transition-state theory on PBEsol gives a single Mo adatom on a single pseudomorphic layer of Co on Rh(111) (remark: not checked against measurements; the adatom is metastable, as it's lower once it enters or rearranges the surface; it's partly embedded in the top layer; the added element's arrangement is assumed) a single-path hopping rate in the most favorable direction at 25 °C of 50 s⁻¹, a single-path hopping rate in the most favorable direction at 100 °C of 7600 s⁻¹, a single-path hopping rate in the most favorable direction at 250 °C of 2.3e+06 s⁻¹ and a single-path hopping rate in the most favorable direction at 400 °C of 5.4e+07 s⁻¹.
transition-state theory on r2SCAN+rVV10 predicts that a lone tungsten adatom on W(110) (remark: this method missed its lab check on barriers) has a single-path hopping rate in the most favorable direction at 25 °C of 6.6e-05 s⁻¹, a single-path hopping rate in the most favorable direction at 100 °C of 0.13 s⁻¹, a single-path hopping rate in the most favorable direction at 250 °C of 730 s⁻¹ and a single-path hopping rate in the most favorable direction at 400 °C of 88000 s⁻¹.
transition-state theory on RPBE with r2SCAN+rVV10's prefactor predicts that a single Ru adatom on Ta(110) under 3% of biaxial tension (remark: not checked against measurements) has a single-path hopping rate in the most favorable direction at 25 °C of 4.0 s⁻¹, a single-path hopping rate in the most favorable direction at 100 °C of 840 s⁻¹, a single-path hopping rate in the most favorable direction at 250 °C of 380000 s⁻¹ and a single-path hopping rate in the most favorable direction at 400 °C of 1.1e+07 s⁻¹.
transition-state theory on RPBE with PBEsol's prefactor gives an isolated Mo adatom on Ru(0001) with 25% Ag in the top layer (remark: not checked against measurements; the added element's arrangement is assumed) a single-path hopping rate in the most favorable direction at 25 °C of 7.6e-24 s⁻¹, a single-path hopping rate in the most favorable direction at 100 °C of 1.1e-16 s⁻¹, a single-path hopping rate in the most favorable direction at 250 °C of 1.6e-08 s⁻¹ and a single-path hopping rate in the most favorable direction at 400 °C of 0.00054 s⁻¹.
transition-state theory on r2SCAN+rVV10 predicts that an isolated Mo adatom on Cu(100) with 25% Si in the top layer (remark: not checked against measurements; the adatom is metastable, as it's lower once it enters or rearranges the surface; functionals disagree on its spin; the added element's arrangement is assumed) has a single-path hopping rate in the most favorable direction at 25 °C of 0.58 s⁻¹, a single-path hopping rate in the most favorable direction at 100 °C of 220 s⁻¹, a single-path hopping rate in the most favorable direction at 250 °C of 190000 s⁻¹ and a single-path hopping rate in the most favorable direction at 400 °C of 8.1e+06 s⁻¹.
transition-state theory on PBEsol with r2SCAN+rVV10's prefactor gives a Ru monomer on Ir(111) (remark: the same calculation in r2SCAN+rVV10 missed its lab check on barriers; functionals disagree on its spin) a single-path hopping rate in the most favorable direction at 25 °C of 2.3e+06 s⁻¹, a single-path hopping rate in the most favorable direction at 100 °C of 3.7e+07 s⁻¹, a single-path hopping rate in the most favorable direction at 250 °C of 8.8e+08 s⁻¹ and a single-path hopping rate in the most favorable direction at 400 °C of 5e+09 s⁻¹.
transition-state theory on r2SCAN+rVV10 with RPBE's prefactor predicts that a S monomer on Co(0001) (remark: this method missed its lab check on barriers; only a scale, as the barrier is under 3 kT) has a single-path hopping rate in the most favorable direction at 400 °C of 3.2e+11 s⁻¹.
transition-state theory on r2SCAN+rVV10 predicts that an isolated Mo adatom on Mo(110) with 0.25 ML of Ge substituted into the surface layer (remark: not checked against measurements; the added element's arrangement is assumed) has a single-path hopping rate in the most favorable direction at 25 °C of 0.0065 s⁻¹, a single-path hopping rate in the most favorable direction at 100 °C of 5.2 s⁻¹, a single-path hopping rate in the most favorable direction at 250 °C of 11000 s⁻¹ and a single-path hopping rate in the most favorable direction at 400 °C of 720000 s⁻¹.
transition-state theory on RPBE gives a lone nickel adatom on Ni(110) (remark: the same calculation in r2SCAN+rVV10 missed its lab check on barriers) a single-path hopping rate in the most favorable direction at 25 °C of 6.4e+06 s⁻¹, a single-path hopping rate in the most favorable direction at 100 °C of 8.1e+07 s⁻¹, a single-path hopping rate in the most favorable direction at 250 °C of 1.5e+09 s⁻¹ and a single-path hopping rate in the most favorable direction at 400 °C of 7.2e+09 s⁻¹.
transition-state theory on rev-vdW-DF2 gives one Rh adatom on pristine θ-TaN(0001) with Ta termination (remark: the same calculation in r2SCAN+rVV10 missed its lab check on barriers) a single-path hopping rate in the most favorable direction at 25 °C of 38000 s⁻¹, a single-path hopping rate in the most favorable direction at 100 °C of 1.4e+06 s⁻¹, a single-path hopping rate in the most favorable direction at 250 °C of 9.1e+07 s⁻¹ and a single-path hopping rate in the most favorable direction at 400 °C of 9e+08 s⁻¹.
transition-state theory on RPBE with r2SCAN+rVV10's prefactor gives a single Ag adatom on Al(111) (remark: the same calculation in r2SCAN+rVV10 missed its lab check on barriers; only a scale, as the barrier is under 3 kT) a single-path hopping rate in the most favorable direction at 25 °C of 7.6e+10 s⁻¹, a single-path hopping rate in the most favorable direction at 100 °C of 1.4e+11 s⁻¹, a single-path hopping rate in the most favorable direction at 250 °C of 2.7e+11 s⁻¹ and a single-path hopping rate in the most favorable direction at 400 °C of 3.9e+11 s⁻¹.
transition-state theory on rev-vdW-DF2 with r2SCAN+rVV10's prefactor gives one adsorbed In atom on the bare (110) surface of InAs (remark: the same calculation in r2SCAN+rVV10 missed its lab check on barriers) a single-path hopping rate in the most favorable direction at 25 °C of 1.9e+09 s⁻¹, a single-path hopping rate in the most favorable direction at 100 °C of 7e+09 s⁻¹ and a single-path hopping rate in the most favorable direction at 250 °C of 3.2e+10 s⁻¹.
transition-state theory on rev-vdW-DF2 predicts that an isolated Au atom on TiN(111) capped with a complete layer of O on the lattice sites of the next N layer (remark: the same calculation in r2SCAN+rVV10 missed its lab check on barriers; the adatom is metastable, as it's lower once it enters or rearranges the surface; an idealized termination; the prefactor is assumed, and may be tenfold off; only a scale, as the barrier is under 3 kT) has a single-path hopping rate in the most favorable direction at 250 °C of 5.6e+11 s⁻¹ and a single-path hopping rate in the most favorable direction at 400 °C of 1.4e+12 s⁻¹.